First-principles data

[r²SCAN+rVV10] amorphous HfO2 with 6.7 F/nm², etch step *HfF5 + HF(g) → *HfF5-F + H (on 1 O) (HF splitting its H-F bond), at a site where one Hf atom starts bonded to F at 1.89, F at 2.06, F at 2.09, F at 2.15, F at 2.16, O at 1.96 Å, 1.19 nm² cell (remark: one patch of a glass that a learned potential made; one site of one small amorphous model; the surface is metastable, as it has a lower form): length of the Hf–F bond formed in the reaction, in the product geometry = 1.93 Å